| compound | symmetry | case | theory | bulk modulus B0 [GPa] |
|---|---|---|---|---|
| Bi₈AuPd | #21 | - | MACE-MPA-0 (machine-learned potential) | 54 |
| ordered CsI₀.₅Br₀.₅ | #51 | 2/2 superlattice | PET-OMat-S (machine-learned potential) | 11 |
| CoNiSi2Ge2 | R-3m | 4 + 4 superlattice | MACE-MPA-0 (machine-learned potential) | 148 |
| ZnMgSi₂O₆ | #8 | 1/1 superlattice | SevenNet-l3i5 (machine-learned potential) | 158 |